First-principles data

| formula | space group | case | theory | remark | mean density of states in a window of roughly ±0.2 eV centred on E_F [states/eV per atom] |
|---|---|---|---|---|---|
| Ta5Ru | C2/m | (100) surface, 9.7 Å film | DFT-LDA | - | 1.052 |
| MgHfZrPd intermetallic | P4mm | (110)-oriented surface, 9.2 Å film | HISS | - | 0.595 |
| HfTi₆Sn₄ intermetallic | R3̄m | (101̄1)-oriented surface, 9.5 Å film | HSE | - | 0.603 |
| MnP-type ZrTe | - | (110)-oriented surface, 6.7 Å film | r2SCAN+D3(BJ)-ATM+SOC | doubtful: the cells may differ in a second way, such as a distortion that only some of them made, so their differences needn't come from the stated change | 0.609 |
| V2RhC | P63/mmc | (11-20) surface, 4.2 Å film | GGA-PBEsol | - | 0.952 |
| lanthanum tin selenide La₄SnSe₃ | I4/mmm | - | HSE | - | 0.353 |
| TaRhAl2 | P4/mmm | (110) surface, 8.3 Å film | HSEsol | - | 0.433 |
| WRu₂Zn intermetallic | P4/mmm | (110)-oriented surface, 6.5 Å film | GGA-PBEsol | - | 0.942 |